Calculated properties

crystal & system & theory & remark & intrinsic switching field from the maximum slope of the energy path, forward [MV/cm] & homogeneous-switching coercive field from the path's steepest slope, backward [MV/cm] \\
\hline
Al,Sc-codoped polar orthorhombic (Pca2_1) Hf0.5Zr0.5O2 with Al on 3.12% and Sc on 3.12% of the cation sites and compensating vacancies on 1.56% of the O sites & σ = 0, Hf15Zr15AlScO63 SQS (one configuration), homogeneous P reversal through Pbcm, O anions traversing the metal planes & r2SCAN meta-GGA & the same calculation in r2SCAN+rVV10 missed its lab check; real films switch at far lower fields & 14.7 & 14.4 \\